Cs₃La₂CeS₆ (space group C2/m)
functional: DFT-HSE06
calculated energy band gap: 2.9 eV

C₈H₁₆N₄S₂ (space group P1̄)
functional: r²SCAN+rVV10
calculated energy band gap: 1.6 eV

Ca2H3Cl (space group P-3m1)
functional: DFT-r2SCAN
calculated energy band gap: 2.0 eV

Sc6NiSi2 (space group P-62m)
functional: DFT-r2SCAN
calculated energy band gap: 0.0 eV

Rb₂CuSbCl₆ (space group Fm3̄m)
functional: DFT-HSE06
calculated energy band gap: 1.6 eV

C₁₃H₁₃N (space group P2₁)
functional: DFT-HSE06
calculated energy band gap: 4.0 eV

C6H8Cl2F3N3 (space group Cmcm)
functional: DFT-HSE06
calculated energy band gap: 3.6 eV

K₆WP₄ (space group P6₃mc)
functional: DFT-HSE06
calculated energy band gap: 1.6 eV

TlAlS2 (space group C2/c)
functional: r²SCAN+rVV10
calculated energy band gap: 2.2 eV

VRhIr2 (space group Cmcm)
functional: DFT-r2SCAN
calculated energy band gap: 0.0 eV

litidionite (KNaCuSi₄O₁₀)
functional: DFT-HSE06
calculated energy band gap: 4.5 eV

LuCuSn (space group P6₃/mmc)
functional: DFT-r2SCAN
calculated energy band gap: 0.0 eV

SnOF₂ (space group P2₁)
functional: DFT-HSE06
calculated energy band gap: 3.1 eV

Sm₄NBr₂Cl₃ (space group C2/m)
functional: DFT-HSE06
remark: 4f levels left out
calculated energy band gap: 0.0 eV

Sr₃Ni₄Zn₂ (space group C2/m)
functional: DFT-r2SCAN
calculated energy band gap: 0.0 eV

Ba₆RhSe₂Br₃ (space group C2/m)
functional: DFT-HSE06
calculated energy band gap: 0.0 eV

SrGe₂S₅ (space group Fd3̄m)
functional: DFT-HSE06
calculated energy band gap: 3.3 eV

Hf₂Se₃ (space group P2₁/m)
functional: DFT-r2SCAN
calculated energy band gap: 0.0 eV

Rb₂Tl₂CdBr₆ (space group C2/m)
functional: DFT-HSE06
calculated energy band gap: 3.8 eV

Os₂OF₈ (space group C2/m)
functional: r²SCAN+rVV10
calculated energy band gap: 1.6 eV

BiTi₂TaO₈ (space group C2/m)
functional: DFT-HSE06
calculated energy band gap: 3.4 eV

KSbBr₂F₄ (space group P4₂/m)
functional: DFT-HSE06
calculated energy band gap: 4.1 eV

KSr₂PuO₆ (space group P2₁/c)
functional: DFT-HSE06
calculated energy band gap: 3.4 eV

ZnInSnSe₄ (space group Imma)
functional: r²SCAN+rVV10
calculated energy band gap: 0.0 eV

Hg₂NbCl₅ (space group I4mm)
functional: r²SCAN+rVV10
calculated energy band gap: 0.0 eV

Pd₂TeSe₂ (space group P2₁/m)
functional: DFT-HSE06
calculated energy band gap: 0.0 eV

BaCoP₂O₇ (space group P1̄)
functional: DFT-HSE06
calculated energy band gap: 5.0 eV

Rb₂In₂B₂P₄O₁₆(OH)₂ (space group P1̄)
functional: DFT-HSE06
calculated energy band gap: 6.3 eV

Ca₂Ge₂Si (space group C2/m)
functional: DFT-HSE06
calculated energy band gap: 0.0 eV

Mg₄ScNb₃N₈ (space group R3̄m)
functional: DFT-HSE06
calculated energy band gap: 0.0 eV

ScZr₄In₅ (space group P4/mmm)
functional: DFT-r2SCAN
calculated energy band gap: 0.0 eV

PbMoCl₆ (space group C2/c)
functional: DFT-HSE06
calculated energy band gap: 1.5 eV